the gas-phase dissociative electron attachment e⁻ + CoBr → Co + Br⁻ by CCSD(T)//ωB97X-D3(BJ) (remark: not checked against measurements) -> 0 K thermochemical threshold energy 0.24 eV
low-density a-InGaZnO4 model with ρ = 5.24 g·cm⁻³, O atom (bonded to 2 In and 2 Zn at 1.95 to 2.21 Å), quenched structure 4, no defects by r2SCAN with semicore states (remark: such values missed their lab check; a learned potential made the glass) -> ¹⁷O quadrupole coupling C_Q (eQV_zz/h) -2.10 MHz